(111) surface of silicon with one H atop every top-layer Si atom, etch step H(g) → H (on the site's own Si), with the surface's Si-Si (the named bond) parted, which frees SiH2(OH)2 (the first reaction of H• near the Si-Si back bond of (*Si)SiH(OH)2), 1.15 nm² surface cell; r2SCAN+rVV10 (remark: this method missed its lab check on barriers; another bond may react more easily; its electronic state is in doubt; semilocal DFT tends to lower or remove radicals' barriers); reverse barrier 1.31 eV